The 19 O atoms (those within 4 Å of the defect) at an O vacancy with one H 2.6 Å away (charge -1; as H on metal; the missing O was bonded to 2 In and 2 Zn; the metals nearest to the vacant site are Zn at 1.6 Å, In at 1.9 Å, In at 2.1 Å, Zn at 2.5 Å and Zn at 3.5 Å) in amorphous In-Ga-Zn-O (In:Ga:Zn = 2:1:1) was studied in r2SCAN meta-GGA (remark: not checked against measurements; a learned potential made the glass; metals trap two of the electrons, and in HSE06 such forms are almost never as stable as charge +1; without the cell's charged background, about 0.2 eV higher per unit of positive charge), where its mean O 1s binding energy shift in the initial-state approximation, relative to the same atoms without the defect equals -0.02 eV.

Within PBEsol on r2SCAN geometries, the model's 8 O atoms bonded to two Al and one Ta in the amorphous Al2O3 in a stack of amorphous Al2O3 between TaN(001) electrodes (remark: atoms' shifts narrowly missed their lab check; one small model of the interface; the stack has a lower, rebuilt form; the shift's zero is unsure by a few tenths of an eV) is found to have an average initial-state O 1s binding energy minus the mean value in the amorphous Al2O3 layer 3–5.5 Å from the metal of -0.27 eV, a lowest O 1s binding energy shift in the initial-state approximation, relative to the average binding energy in amorphous Al2O3 at 3–5.5 Å from the metal of -0.58 eV and a maximum initial-state ΔE_B(O 1s) relative to the mean E_B at 3–5.5 Å from the metal in amorphous Al2O3 of 0.13 eV.

Within r2SCAN meta-GGA, the 11 O atoms (those within 4 Å of the defect) at interstitial H (charge -1; as H on metal; nearest metals Ga at 1.7 Å, In at 1.9 Å, Ga at 3.0 Å, In at 3.2 Å and In at 3.4 Å) in amorphous In-Ga oxide (In:Ga = 2:1) (remark: not checked against measurements; a learned potential made the glass; the structure isn't a minimum in HSE06; usually not the lowest form at this charge; without the cell's charged background, about 0.2 eV higher per unit of positive charge) is found to have a mean O 1s binding energy shift in the initial-state approximation, relative to the same atoms without the defect of -0.22 eV.

The 11 O atoms (those within 4 Å of the defect) at an O vacancy (charge +2; the missing O was bonded to 2 In and 1 Ga; nearest metals In at 2.3 Å, In at 2.3 Å, Ga at 3.2 Å, Ga at 3.3 Å and Ga at 3.3 Å) in amorphous In-Ga-Zn-O (In:Ga:Zn = 1:1:2) was studied in r2SCAN meta-GGA (remark: not checked against measurements; a learned potential made the glass; includes a lasting rearrangement of the glass; without the cell's charged background, about 0.2 eV higher per unit of positive charge), where its mean O 1s binding energy shift in the initial-state approximation, relative to the same atoms without the defect equals 0.18 eV.

The 13 O atoms (those within 4 Å of the defect) at interstitial H (charge -1; as H on metal; nearest metals Zn at 1.6 Å, In at 2.0 Å, In at 2.7 Å, Ga at 3.1 Å and In at 3.4 Å) in amorphous In-Ga-Zn oxide (In:Ga:Zn = 3:1:1) was studied in r2SCAN meta-GGA (remark: not checked against measurements; a learned potential made the glass; usually not the lowest form at this charge; without the cell's charged background, about 0.2 eV higher per unit of positive charge), where its mean O 1s binding energy shift in the initial-state approximation, relative to the same atoms without the defect equals -0.17 eV.

Within r2SCAN meta-GGA, the 16 O atoms (those within 4 Å of the defect) at an O vacancy holding two H (charge 0; as two H on metals; the missing O was bonded to 3 In and 1 Zn; nearest metals In at 2.0 Å, Zn at 2.1 Å, In at 2.2 Å, In at 2.3 Å and Zn at 3.6 Å) in amorphous In-Ga-Zn-O (In:Ga:Zn = 2:1:2) (remark: not checked against measurements; a learned potential made the glass) is found to have a mean O 1s binding energy shift in the initial-state approximation, relative to the same atoms without the defect of -0.06 eV.

Within r2SCAN meta-GGA, the 12 O atoms (those within 4 Å of the defect) at an O vacancy (charge 0; the missing O was bonded to 1 In, 1 Ga and 1 Zn; nearest metals Ga at 1.7 Å, Zn at 1.7 Å, In at 2.2 Å, In at 3.0 Å and Zn at 3.3 Å) in amorphous In-Ga-Zn-O (In:Ga:Zn = 2:1:3) (remark: not checked against measurements; a learned potential made the glass) is found to have a mean O 1s binding energy shift in the initial-state approximation, relative to the same atoms without the defect of 0.03 eV.

The 15 O atoms (those within 4 Å of the defect) at an O vacancy holding two H (charge 0; as two H on metals; the missing O was bonded to 4 In; nearest metals In at 2.1 Å, In at 2.2 Å, In at 2.3 Å, In at 2.4 Å and Ga at 3.2 Å) in amorphous In-Ga-Zn oxide (In:Ga:Zn = 4:1:1) was studied in r2SCAN meta-GGA (remark: not checked against measurements; a learned potential made the glass), where its mean O 1s binding energy shift in the initial-state approximation, relative to the same atoms without the defect equals 0.02 eV.

The 13 O atoms (those within 4 Å of the defect) at interstitial H (charge -1; as H on metal; nearest metals Ga at 1.7 Å, Zn at 1.8 Å, Ga at 2.8 Å, Ga at 3.0 Å and Ga at 3.1 Å) in amorphous In-Ga-Zn oxide (In:Ga:Zn = 1:4:1) was studied in r2SCAN meta-GGA (remark: not checked against measurements; a learned potential made the glass; usually not the lowest form at this charge; without the cell's charged background, about 0.2 eV higher per unit of positive charge), where its mean O 1s binding energy shift in the initial-state approximation, relative to the same atoms without the defect equals -0.22 eV.

Within r2SCAN meta-GGA, the 11 O atoms (those within 4 Å of the defect) at interstitial H (charge -1; as H on metal; nearest metals Zn at 1.6 Å, Zn at 1.7 Å, Zn at 3.2 Å, Zn at 3.2 Å and Zn at 3.2 Å) in amorphous In-Zn oxide (In:Zn = 1:2) (remark: not checked against measurements; a learned potential made the glass; usually not the lowest form at this charge; without the cell's charged background, about 0.2 eV higher per unit of positive charge) is found to have a mean O 1s binding energy shift in the initial-state approximation, relative to the same atoms without the defect of -0.15 eV.

The 13 O atoms (those within 4 Å of the defect) at an O vacancy holding one H (charge -1; as H on metal; the missing O was bonded to 1 Ga and 3 Zn; nearest metals Ga at 1.6 Å, Zn at 1.7 Å, Zn at 2.1 Å, Zn at 2.2 Å and Zn at 3.0 Å) in amorphous Ga-Zn oxide (Ga:Zn = 1:5) was studied in r2SCAN meta-GGA (remark: not checked against measurements; a learned potential made the glass; it may ionize in a larger cell; metals trap two of the electrons, and in HSE06 such forms are almost never as stable as charge +1; without the cell's charged background, about 0.2 eV higher per unit of positive charge), where its mean O 1s binding energy shift in the initial-state approximation, relative to the same atoms without the defect equals -0.22 eV.

The 13 O atoms (those within 4 Å of the defect) at an O vacancy holding one H (charge +1; as H on metal; the missing O was bonded to 2 Ga and 1 Zn; nearest metals Ga at 1.9 Å, Zn at 2.0 Å, Ga at 2.5 Å, Ga at 2.5 Å and Zn at 3.5 Å) in amorphous Ga-Zn mixed oxide with a molar Ga-to-Zn ratio of 2:1 was studied in r2SCAN meta-GGA (remark: not checked against measurements; a learned potential made the glass; includes a lasting rearrangement of the glass; without the cell's charged background, about 0.2 eV higher per unit of positive charge), where its mean O 1s binding energy shift in the initial-state approximation, relative to the same atoms without the defect equals 0.32 eV.

The 14 non-hydroxyl O atoms (those within 4 Å of the defect) at an O vacancy holding two H (charge +2; as one H on metal and a hydroxyl; the missing O was bonded to 1 In, 1 Ga and 2 Zn; nearest metals Ga at 1.9 Å, Zn at 2.0 Å, In at 2.6 Å, Ga at 3.3 Å and Zn at 3.5 Å) in amorphous In-Ga-Zn-O (In:Ga:Zn = 1:1:4) was studied in r2SCAN meta-GGA (remark: not checked against measurements; a learned potential made the glass; the structure isn't a minimum in HSE06; without the cell's charged background, about 0.2 eV higher per unit of positive charge), where its mean O 1s binding energy shift in the initial-state approximation, relative to the same atoms without the defect equals 0.19 eV.

Within r2SCAN meta-GGA, the 11 O atoms (those within 4 Å of the defect) at an O vacancy (charge 0; the missing O was bonded to 3 Ga; nearest metals Ga at 1.4 Å, Ga at 1.6 Å, Ga at 2.3 Å, In at 3.2 Å and In at 3.7 Å) in amorphous In-Ga mixed oxide with a molar In-to-Ga ratio of 1:2 (remark: not checked against measurements; a learned potential made the glass; includes a lasting rearrangement of the glass) is found to have a mean O 1s binding energy shift in the initial-state approximation, relative to the same atoms without the defect of -0.01 eV.

The 11 non-hydroxyl O atoms (those within 4 Å of the defect) at interstitial H (charge +1; as a hydroxyl; nearest metals Ga at 2.5 Å, In at 2.6 Å, In at 2.7 Å, In at 2.8 Å and In at 2.8 Å) in amorphous In-Ga-Zn-O (In:Ga:Zn = 3:2:1) was studied in r2SCAN meta-GGA (remark: not checked against measurements; a learned potential made the glass; without the cell's charged background, about 0.2 eV higher per unit of positive charge), where its mean O 1s binding energy shift in the initial-state approximation, relative to the same atoms without the defect equals 0.15 eV.

The 18 non-hydroxyl O atoms (those within 4 Å of the defect) at an O vacancy holding two H (charge +2; as one H on metal and a hydroxyl; the missing O was bonded to 2 In and 1 Ga; nearest metals Ga at 1.8 Å, In at 2.3 Å, In at 2.9 Å, In at 3.7 Å and Ga at 3.7 Å) in amorphous In-Ga mixed oxide with a molar In-to-Ga ratio of 1:1 was studied in r2SCAN meta-GGA (remark: not checked against measurements; a learned potential made the glass; without the cell's charged background, about 0.2 eV higher per unit of positive charge), where its mean O 1s binding energy shift in the initial-state approximation, relative to the same atoms without the defect equals 0.16 eV.

Within r2SCAN meta-GGA, the 84 O atoms in amorphous In-Ga-Zn-O (In:Ga:Zn = 1:3:6) (non-defective cell, melt-quench realization 8) (remark: not checked against measurements; a learned potential made the glass) is found to have an initial-state ΔBE(O 1s), avg. of the 4 atoms bonded to 1 In + 2 Zn vs. avg. of all O of -0.54 eV, an initial-state ΔBE(O 1s), avg. of the 7 atoms bonded to 1 In + 3 Zn vs. avg. of all O of -0.08 eV, a site-averaged O 1s binding energy shift ΔE_B neglecting final-state effects for the 3 atoms with a first coordination shell of 3 Zn, relative to the overall O average of -0.55 eV and a site-averaged O 1s binding energy shift ΔE_B neglecting final-state effects for the 6 atoms with a first coordination shell of 4 Zn, relative to the overall O average of 0.12 eV.

The 13 O atoms (those within 4 Å of the defect) at an O vacancy (charge +2; the missing O was bonded to 2 In and 1 Zn; nearest metals Zn at 1.9 Å, In at 2.2 Å, In at 2.3 Å, In at 3.2 Å and In at 3.5 Å) in amorphous In-Ga-Zn-O (In:Ga:Zn = 10:1:1) was studied in r2SCAN meta-GGA (remark: not checked against measurements; a learned potential made the glass; without the cell's charged background, about 0.2 eV higher per unit of positive charge), where its mean O 1s binding energy shift in the initial-state approximation, relative to the same atoms without the defect equals 0.29 eV.

The 10 O atoms (those within 4 Å of the defect) at interstitial H (charge -1; as H on metal; nearest metals Ga at 1.7 Å, Zn at 1.7 Å, Ga at 2.5 Å, In at 3.5 Å and In at 3.6 Å) in amorphous In-Ga-Zn oxide (In:Ga:Zn = 2:3:1) was studied in r2SCAN meta-GGA (remark: not checked against measurements; a learned potential made the glass; usually not the lowest form at this charge; includes a lasting rearrangement of the glass; without the cell's charged background, about 0.2 eV higher per unit of positive charge), where its mean O 1s binding energy shift in the initial-state approximation, relative to the same atoms without the defect equals -0.09 eV.

Within r2SCAN meta-GGA, the 11 O atoms (those within 4 Å of the defect) at interstitial H (charge -1; as H on metal; nearest metals Ga at 1.5 Å, Zn at 2.1 Å, Ga at 2.7 Å, Zn at 2.9 Å and Ga at 3.1 Å) in amorphous Ga-Zn mixed oxide with a molar Ga-to-Zn ratio of 1:1 (remark: not checked against measurements; a learned potential made the glass; usually not the lowest form at this charge; without the cell's charged background, about 0.2 eV higher per unit of positive charge) is found to have a mean O 1s binding energy shift in the initial-state approximation, relative to the same atoms without the defect of -0.27 eV.

The 12 O atoms (those within 4 Å of the defect) at an O vacancy (charge +2; the missing O was bonded to 3 Ga; nearest metals Ga at 1.6 Å, Ga at 2.2 Å, Ga at 2.6 Å, Ga at 3.3 Å and Ga at 3.4 Å) in amorphous Ga-Zn mixed oxide with a molar Ga-to-Zn ratio of 5:1 was studied in r2SCAN meta-GGA (remark: not checked against measurements; a learned potential made the glass; includes a lasting rearrangement of the glass; without the cell's charged background, about 0.2 eV higher per unit of positive charge), where its mean O 1s binding energy shift in the initial-state approximation, relative to the same atoms without the defect equals -0.03 eV.

The 16 O atoms (those within 4 Å of the defect) at an O vacancy holding one H (charge -1; as H on metal; the missing O was bonded to 2 Ga and 2 Zn; nearest metals Ga at 1.6 Å, Zn at 1.7 Å, Zn at 2.0 Å, Ga at 2.5 Å and Zn at 3.4 Å) in amorphous InGaZnO4 cooled from the melt at 3 K/ps was studied in r2SCAN meta-GGA (remark: not checked against measurements; a learned potential made the glass; it may ionize in a larger cell; metals trap two of the electrons, and in HSE06 such forms are almost never as stable as charge +1; without the cell's charged background, about 0.2 eV higher per unit of positive charge), where its mean O 1s binding energy shift in the initial-state approximation, relative to the same atoms without the defect equals -0.08 eV.

The 13 O atoms (those within 4 Å of the defect) at an O vacancy (charge 0; the missing O was bonded to 2 In and 1 Zn; nearest metals In at 1.2 Å, In at 2.1 Å, Zn at 2.2 Å, Zn at 3.1 Å and In at 3.4 Å) in amorphous In-Zn mixed oxide with a molar In-to-Zn ratio of 5:1 was studied in r2SCAN meta-GGA (remark: not checked against measurements; a learned potential made the glass), where its mean O 1s binding energy shift in the initial-state approximation, relative to the same atoms without the defect equals 0.11 eV.

Within r2SCAN meta-GGA, the 13 O atoms (those within 4 Å of the defect) at an O vacancy (charge 0; the missing O was bonded to 2 In and 2 Zn; nearest metals In at 1.7 Å, Zn at 1.7 Å, In at 2.4 Å, Zn at 2.7 Å and Zn at 3.1 Å) in amorphous In-Ga-Zn oxide (In:Ga:Zn = 5:1:6) (remark: not checked against measurements; a learned potential made the glass) is found to have a mean O 1s binding energy shift in the initial-state approximation, relative to the same atoms without the defect of 0.05 eV.